Simulation summary

GGA-PBE predicts that rhombohedral PbSSeSn (space group R3m, no. 160) has a cell parameter a of 4.258 angstrom and a cell length c of 20.99 angstrom.